Crystal & Case & Method & Remark & Result \\
\hline
gas-phase reaction HfCl4 + cyclo[OSiH2OSiH2] → Hf(OSiH2OSiH2Cl)Cl3 & second reactant: a molecular model of a siloxane ring of two Si; surface modeled: silica & ωB97M-V//ωB97X-D3(BJ) & not checked against measurements & activation enthalpy at 298 K (from separated reactants, singlet path) -49.0 kJ/mol \\
the gas-phase oxidative addition RuCl2(CO)2 + Si2H6 → Ru(SiH3)2Cl2(CO)2 & - & PW6B95-D3(BJ)//ωB97X-D3(BJ) & the same calculation in ωB97M-V missed its lab check on activation energies & activation enthalpy at 298 K (from separated reactants, triplet path) 53.7 kJ/mol \\